Computed values

YSi (space group Cmcm), interstitial Si, in an open site, not as a dumbbell, lowest such form found | RPBE + dilute-defect thermodynamics with r²SCAN vibrations (remark: not checked against measurements) | log10 of the equilibrium defect concentration per lattice site at 400 °C in the stoichiometric crystal -20.4 | log10 of the equilibrium defect site fraction (per lattice site) at 400 °C, 0.2 at.% Si excess -13.4 | log10 of the equilibrium defect site fraction (per lattice site) at 400 °C, 0.2 at.% Y excess -31.8
Al₃Zr (space group I4/mmm), antisite zirconium on the aluminum sublattice (Zr(Al)), site of multiplicity 4 and symmetry -4m2, D023 structure | r²SCAN + dilute-defect thermodynamics with r²SCAN vibrations (remark: not checked against measurements) | log10 of the equilibrium defect concentration per lattice site at 400 °C in the stoichiometric crystal -14.6 | log10 of the equilibrium defect site fraction (per lattice site) at 400 °C, 0.2 at.% Al excess -26.1 | log10 of the equilibrium defect site fraction (per lattice site) at 400 °C, 0.2 at.% Zr excess -5.2
Al3Y (space group P63/mmc), Al vacancy | r²SCAN + dilute-defect thermodynamics with r²SCAN vibrations (remark: this method missed its lab check on diffusion in compounds) | log10 of the equilibrium defect concentration per lattice site at 400 °C in the stoichiometric crystal -11.2 | log10 of the equilibrium defect site fraction (per lattice site) at 400 °C, 0.2 at.% Al excess -13.4 | log10 of the equilibrium defect site fraction (per lattice site) at 400 °C, 0.2 at.% Y excess -6.9
OsSi (space group Pm-3m), osmium interstitial (Osᵢ), Os-Os dumbbell on Os's site, oriented about ⟨01-1⟩ | r²SCAN + dilute-defect thermodynamics with r²SCAN vibrations (remark: not checked against measurements; uses lower magnetic states in which it wasn't relaxed) | log10 of the equilibrium defect concentration per lattice site at 400 °C in the stoichiometric crystal -61.2 | log10 of the equilibrium defect site fraction (per lattice site) at 400 °C, 0.2 at.% Os excess -57.1 | log10 of the equilibrium defect site fraction (per lattice site) at 400 °C, 0.2 at.% Si excess -65.3